At the HSE06 ΔSCF on r2SCAN+rVV10 geometries level, a C atom (in C4H8O; bonded to 3 H and C) of reacted butanal (turned into C4H9O2 (with OH from the slab, on Si)) on α-cristobalite SiO₂(101) slab with single (Q3) silanols at a coverage of 4.9 nm⁻² (surface coverage 0.61 nm⁻²) (remark: its lab check passed, but had no case like this; other products may be lower) shows a C 1s BE (vs. E_vac of the adsorbate-free surface, one-point calibration to experiment) of 290.14 eV.